According to ωB97X-D3(BJ), the gas-phase protonolysis TS for Sn(CH3)3Cl + HCl → Sn(CH3)2Cl2 + CH4 (singlet reaction channel) has a bond-forming H···C distance of 1.39 Å and a MBO of the forming H–C bond of 0.39.
At the ωB97X-D3(BJ) level, the gas-phase protonolysis TS for Ta(CH3)2Cl2I + HI → Ta(CH3)Cl2I2 + CH4 (singlet reaction channel) shows a bond-forming H···C distance of 1.63 Å and a MBO of the forming H–C bond of 0.19.